Simulation summary

Ba1 Cu2 Sb2 Se6 (P1̄)
functional: r²SCAN+rVV10
absolute value of the nuclear quadrupole coupling constant of copper: 52.9 MHz
highest Cu NQR frequency: 26.8 MHz
electric field gradient Vzz at Sb: -13.3 ×10²¹ V/m²
electric field gradient asymmetry η at the antimony nucleus: 0.87
absolute value of the nuclear quadrupole coupling constant of antimony: 174 MHz
highest Sb NQR frequency: 47.1 MHz

B4 Ni2 Ti1 (Immm)
functional: DFT-r2SCAN
absolute value of the nuclear quadrupole coupling constant of nickel: 12.5 MHz
highest Ni NQR frequency: 6.51 MHz

Ba2 Mg2 Sr3 (Cmmm)
functional: DFT-r2SCAN
absolute value of the nuclear quadrupole coupling constant of magnesium: 1.16 MHz
highest Mg NQR frequency: 0.343 MHz

Bi1 La4 Sb1 Te2 (P2/m)
functional: r²SCAN+rVV10
absolute value of the nuclear quadrupole coupling constant of antimony: 20.2 MHz
highest Sb NQR frequency: 6.05 MHz

C₅H₅BF₃NO (P1̄)
functional: r²SCAN+rVV10
absolute value of the nuclear quadrupole coupling constant of oxygen: 7.31 MHz
highest O NQR frequency: 2.04 MHz
electric field gradient Vzz at N: -4.33 ×10²¹ V/m²
electric field gradient asymmetry η at the nitrogen nucleus: 0.41
absolute value of the nuclear quadrupole coupling constant of nitrogen: 2.14 MHz
highest N NQR frequency: 1.82 MHz

ordered Ba₁.₅Sr₁.₅BiN (P6₃/mmc)
functional: r²SCAN+rVV10
absolute value of the nuclear quadrupole coupling constant of strontium: 148 MHz
highest Sr NQR frequency: 24.7 MHz
electric field gradient Vzz at N: -0.176 ×10²¹ V/m²
electric field gradient asymmetry η at the nitrogen nucleus: 0.00
absolute value of the nuclear quadrupole coupling constant of nitrogen: 0.087 MHz
highest N NQR frequency: 0.065 MHz

As1 Bi1 Mn1 O5 (P1̄)
functional: r²SCAN+U
absolute value of the nuclear quadrupole coupling constant of manganese: 20.7 MHz
highest Mn NQR frequency: 6.22 MHz
electric field gradient Vzz at As: -2.95 ×10²¹ V/m²
electric field gradient asymmetry η at the arsenic nucleus: 0.79
absolute value of the nuclear quadrupole coupling constant of arsenic: 22.2 MHz
highest As NQR frequency: 12.2 MHz

La2Ru2Zn2C (C2/m)
functional: DFT-r2SCAN
absolute value of the nuclear quadrupole coupling constant of ruthenium: 36.8 MHz
highest Ru NQR frequency: 9.92 MHz
electric field gradient Vzz at Zn: 4.35 ×10²¹ V/m²
electric field gradient asymmetry η at the zinc nucleus: 0.96
absolute value of the nuclear quadrupole coupling constant of zinc: 12.8 MHz
highest Zn NQR frequency: 3.42 MHz

Mn1 N1 Ni2 Rh1 (P4/mmm)
functional: DFT-r2SCAN
absolute value of the nuclear quadrupole coupling constant of nitrogen: 1.07 MHz
highest N NQR frequency: 0.806 MHz

Mo1 O6 Sr2 Ta1 (I4/m)
functional: r²SCAN+U
absolute value of the nuclear quadrupole coupling constant of tantalum: 115 MHz
highest Ta NQR frequency: 24.7 MHz
electric field gradient Vzz at Mo: 0.21 ×10²¹ V/m²
electric field gradient asymmetry η at the molybdenum nucleus: 0.00
absolute value of the nuclear quadrupole coupling constant of molybdenum: 0.111 MHz
highest Mo NQR frequency: 0.033 MHz

La6 Nb1 O12 (R3̄)
functional: DFT-r2SCAN
absolute value of the nuclear quadrupole coupling constant of niobium: 65.7 MHz
highest Nb NQR frequency: 11.0 MHz

C₆H₈ClNO (P2₁/c)
functional: r²SCAN+rVV10
absolute value of the nuclear quadrupole coupling constant of nitrogen: 1.05 MHz
highest N NQR frequency: 0.837 MHz
electric field gradient Vzz at Cl: 2.38 ×10²¹ V/m²
electric field gradient asymmetry η at the chlorine nucleus: 0.64
absolute value of the nuclear quadrupole coupling constant of chlorine: 4.71 MHz
highest Cl NQR frequency: 2.51 MHz

CsNa2LaCl6 (R3)
functional: r²SCAN+rVV10
absolute value of the nuclear quadrupole coupling constant of lanthanum: 6.88 MHz
highest La NQR frequency: 1.47 MHz

Hf4 Mo1 Pd1 (P4/mmm)
functional: DFT-r2SCAN
absolute value of the nuclear quadrupole coupling constant of palladium: 110 MHz
highest Pd NQR frequency: 33.1 MHz

BaSr2MnSe4 (Cmcm)
functional: r²SCAN+rVV10
absolute value of the nuclear quadrupole coupling constant of strontium: 17.2 MHz
highest Sr NQR frequency: 2.85 MHz
electric field gradient Vzz at Mn: -1.02 ×10²¹ V/m²
electric field gradient asymmetry η at the manganese nucleus: 0.83
absolute value of the nuclear quadrupole coupling constant of manganese: 8.15 MHz
highest Mn NQR frequency: 2.22 MHz

Be1 F4 In1 Na1 (P2₁/m)
functional: r²SCAN+rVV10
absolute value of the nuclear quadrupole coupling constant of beryllium: 0.315 MHz
highest Be NQR frequency: 0.172 MHz
electric field gradient Vzz at In: -6.65 ×10²¹ V/m²
electric field gradient asymmetry η at the indium nucleus: 0.37
absolute value of the nuclear quadrupole coupling constant of indium: 124 MHz
highest In NQR frequency: 20.5 MHz